Calculated properties

r²SCAN+rVV10 predicts that the (100) surface of K2CuVSe4 [Fddd] (5.5 Å film) has an electron affinity χ of 3.68 eV. r2SCAN predicts that the (101) surface plane of AuAlS2 [P42/m, #84] (16.7 Å film) has an electron affinity χ of 3.59 eV. HSE06 predicts that the (11-20) surface plane of KIrF6 [R-3m, #166] (11.4 Å film) has an electron affinity χ of 7.02 eV. PBEsol+D3(BJ) gives the (11-20) surface of CdHg3ZnTe5 [R3m] (9.1 Å film) an electron affinity χ of 4.15 eV. LDA predicts that the (010) surface plane of In2GaP2As [Cm, #8] (8.2 Å film) has an electron affinity χ of 3.96 eV. r²SCAN+D3(BJ) gives the (110) surface plane of Fr3IrF6 [Fm-3m, #225] (10.2 Å film) an electron affinity χ of 1.62 eV. LDA gives the (11-20) surface plane of Rb2LiRhH6 [P-3m1, #164] (5.9 Å film) an electron affinity χ of 1.59 eV. TM gives the (010) surface of Pb3SnSe2Te2 [Cm] (11.0 Å film) an electron affinity χ of 3.91 eV. LDA predicts that a sheet of PoHgSe2 [C2/m] (4 layers) has an electron affinity χ of 4.80 eV. MS2 gives a sheet of HfSSe [P21/m] (1 layer) an electron affinity χ of 5.05 eV. r²SCAN+rVV10 predicts that the (010) surface plane of Sc2Ag2SnS6 [C2/m, #12] (16.7 Å film) has an electron affinity χ of 4.34 eV. HISS gives the (11-20) surface plane of MgCd3STe3 [R3m, #160] (4.5 Å film) an electron affinity χ of 3.12 eV.